* adsorbate-free α-Al2O3(1-102), ordered monolayer of the alcohol C4H10O (R-OH → RO* + H*, R = butyl, H* on a surface anion), 2.74 × 10¹⁴ molecules/cm², 2 per cell: rev-vdW-DF2 (remark: not checked against measurements; protons moved, so the layer isn't quite the equation's product) monolayer formation energy per molecule from the uncoated substrate and the vapor (negative values favorable) -2.10 eV, areal reaction energy ΔE/A (uncoated surface and gas as reference, ΔE < 0 favorable) -5.7 eV/nm²
* reaction Ir(MeCp)* → Ir* + (MeCp)* on Ir(100): optB88-vdW//rev-vdW-DF2 (remark: the same calculation in rev-vdW-DF2 missed its lab check) forward activation barrier from the adsorbed reactant 1.47 eV